| Compound | Symmetry | Method | Mean Hf Bader volume [Å^3] | Mean Co Bader volume [Å^3] | Mean B Bader volume [Å^3] | Mean N Bader volume [Å^3] |
|---|---|---|---|---|---|---|
| HfCoBN | P4/nmm | r²SCAN | 11.1 | 10.2 | 6.1 | 12.1 |